DFT (r2SCAN) run on LiRuO3(11-20) (space group R3c, No. 161) finished: valence band maximum below the vacuum level = 6.24 eV
r2SCAN+rVV10 run on Ga2BiAs(1 1 0) (space group I-42d, No. 122) finished: valence band maximum below the vacuum level = 4.61 eV
r2SCAN+rVV10 run on LiTlCdSe3 (space group Cm), (010) surface finished: valence band maximum below the vacuum level = 5.97 eV
r2SCAN+D4 run on YSbS3 (space group P21/m), (001) surface finished: valence band maximum below the vacuum level = 6.03 eV
DFT (r2SCAN) run on lanthanum gallium garnet(1 1 0) (space group Ia-3d, No. 230) finished: valence band maximum below the vacuum level = 6.24 eV
r2SCAN+rVV10 run on Ba3AlSb3(0 0 1) (space group Cmce, No. 64) finished: valence band maximum below the vacuum level = 3.34 eV
DFT (r2SCAN) run on Mg3BN3 (space group P63cm), (11-20) surface finished: valence band maximum below the vacuum level = 3.67 eV
DFT (r2SCAN) run on strontium yttrium oxide(1 3 0) (space group Cmcm, No. 63) finished: valence band maximum below the vacuum level = 4.27 eV
r2SCAN+rVV10 run on thallium(III) arsenate(0 0 1) (space group I4_1/a, No. 88) finished: valence band maximum below the vacuum level = 8.26 eV
DFT (r2SCAN) run on aluminum niobate(1 1 -1) (space group P2/c, No. 13) finished: valence band maximum below the vacuum level = 7.40 eV
r2SCAN+rVV10 run on lithium indium telluride(1 1 0) (space group I-42d, No. 122) finished: valence band maximum below the vacuum level = 5.85 eV
DFT (r2SCAN) run on HgCd2O3 (space group R-3m), (10-14) surface finished: valence band maximum below the vacuum level = 5.17 eV
r2SCAN+rVV10 run on K2SnSe3(1 0 1) (space group P-1, No. 2) finished: valence band maximum below the vacuum level = 5.14 eV
DFT (r2SCAN) run on magnesium cyanamide(01-12) (space group R-3m, No. 166) finished: valence band maximum below the vacuum level = 5.67 eV
DFT (r2SCAN) run on LiSrSb(2 1 0) (space group Pnma, No. 62) finished: valence band maximum below the vacuum level = 4.00 eV
r2SCAN+U run on Ba2MnO3 (space group C2/c), (10-1) surface finished: valence band maximum below the vacuum level = 2.72 eV
r2SCAN+rVV10 run on Cs2In4O7(0001) (space group P-31m, No. 162) finished: valence band maximum below the vacuum level = 3.25 eV
DFT (r2SCAN) run on Sr2MgGe2O7 (space group P-421m), (101) surface finished: valence band maximum below the vacuum level = 5.64 eV
DFT (r2SCAN) run on thallium(I) borohydride(0 0 1) (space group P4_2/nmc, No. 137) finished: valence band maximum below the vacuum level = 6.23 eV
DFT (r2SCAN) run on SnSiO4 (space group I-4), (100) surface finished: valence band maximum below the vacuum level = 8.31 eV
DFT (r2SCAN) run on LaV3O9 (space group P21/m), (001) surface finished: valence band maximum below the vacuum level = 7.79 eV
DFT (r2SCAN) run on Ba2Cu2O3(1 1 1) (space group C2/m, No. 12) finished: valence band maximum below the vacuum level = 3.47 eV
DFT (r2SCAN) run on Hg2Mo2O7(1 0 -1) (space group P-1, No. 2) finished: valence band maximum below the vacuum level = 7.55 eV
r2SCAN+rVV10 run on Sr3(BO3)As(10-12) (space group P6_3/mmc, No. 194) finished: valence band maximum below the vacuum level = 2.31 eV
DFT (r2SCAN) run on lanthanum(III) molybdate(1 1 0) (space group C2/c, No. 15) finished: valence band maximum below the vacuum level = 8.29 eV
DFT (r2SCAN) run on BaSb2B2O7(0001) (space group R32, No. 155) finished: valence band maximum below the vacuum level = 5.88 eV
DFT (r2SCAN) run on double perovskite Ca2ScNbO6(1 0 -1) finished: valence band maximum below the vacuum level = 6.13 eV
DFT (r2SCAN) run on CaTe2O5 (space group P21/c), (100) surface finished: valence band maximum below the vacuum level = 6.97 eV
DFT (r2SCAN) run on černýite (copper cadmium tin sulfide), (0 0 1)-oriented surface finished: valence band maximum below the vacuum level = 5.13 eV
DFT (r2SCAN) run on CdBeS2(0 1 0) (space group Pna2_1, No. 33) finished: valence band maximum below the vacuum level = 6.53 eV
DFT (r2SCAN) run on HfTi2Sn(1 1 0) (space group Cmcm, No. 63) finished: valence band maximum below the vacuum level = 3.92 eV
r2SCAN+rVV10 run on BaPbCl2F2(0 0 1) (space group P4/nmm, No. 129) finished: valence band maximum below the vacuum level = 7.38 eV